First-principles data

RbSr$_{2}$CoO$_{4}$ in Cmcm, no. 63 by r²SCAN+U => formation energy -2.21 eV/atom
C$_{18}$H$_{26}$N$_{4}$O$_{10}$S$_{2}$ in P$\bar{1}$, no. 2 by r²SCAN+rVV10 => formation energy -0.45 eV/atom
Cu$_{4}$FeSe$_{4}$ in I$\bar{4}$2m, no. 121 by r2SCAN meta-GGA => formation energy -0.27 eV/atom
Ca$_{3}$V$_{2}$Si$_{3}$O$_{12}$ in P$\bar{1}$, no. 2 by r²SCAN+U => formation energy -3.19 eV/atom
Cs$_{6}$Si$_{2}$OS$_{6}$ in P2$_{1}$/c, no. 14 by r²SCAN+rVV10 => formation energy -1.59 eV/atom
K$_{2}$TcO$_{4}$ in C2/m, no. 12 by r2SCAN meta-GGA => formation energy -1.85 eV/atom
RbNaHg$_{2}$Br$_{6}$ in R$\bar{3}$, no. 148 by r²SCAN+rVV10 => formation energy -1.05 eV/atom
ScRuCu4 in #216 by r2SCAN meta-GGA => formation energy -0.10 eV/atom
TlCaTaS$_{4}$ in P2$_{1}$/m, no. 11 by r²SCAN+rVV10 => formation energy -1.32 eV/atom
FeNi4Cu3 in I4/mmm by r2SCAN meta-GGA => formation energy 0.02 eV/atom
C2HAgN4O2 in P21/c by r²SCAN+rVV10 => formation energy 0.04 eV/atom
Pd$_{13}$As$_{2}$ in P$\bar{1}$, no. 2 by r2SCAN meta-GGA => formation energy -0.18 eV/atom
CaBi in P4/mmm, no. 123 by r²SCAN+rVV10 => formation energy -0.86 eV/atom
Mg2Ag4Sn in Immm by r2SCAN meta-GGA => formation energy -0.07 eV/atom
Ru$_{3}$Al$_{2}$Ge in Cmmm, no. 65 by r2SCAN meta-GGA => formation energy -0.60 eV/atom
MnPd$_{4}$Sb in C2/m, no. 12 by r2SCAN meta-GGA => formation energy -0.43 eV/atom